compound & space group & case & theory & result \\
\hline
red lead (Pb$_3$O$_4$) & - & neutral O monovacancy (site 2 of 2), 28-site supercell, μ_O at the O-rich limit & MACE-MPA-0 (machine-learned potential) & defect formation energy 2.46 eV \\
D03 Fe$_3$Ni (110) surface & - & t$_{film}$ = 7.9 Å & SevenNet-l3i5 (machine-learned potential) & surface energy 1.86 J/m2 \\
ZrTi2C3 & P-3m1 & neutral Zr vacancy, 24-atom cell & GGA-PBE & density of states within about 0.4 eV of the Fermi level 0.303 states/eV per atom \\
BiSbSTe$_2$ & - & freestanding sheet & AM05 & ionization energy 5.11 eV \\
SrCaTi2O6 & I-42m & (100) surface, 10.8 Å film & GGA-PBE & ionization energy 6.10 eV \\
NbTaTi$_2$Si$_4$ & Pmmm & - & revTPSS & density of states within about 0.4 eV of the Fermi level 0.499 states/eV per atom \\
PdNb$_2$S$_6$ & - & freestanding sheet & PW91 & density of states within about 0.4 eV of the Fermi level 0.170 states/eV per atom \\
La3LuO6 & Cm & - & r²SCAN & mean electron mass 1.63 m_e \\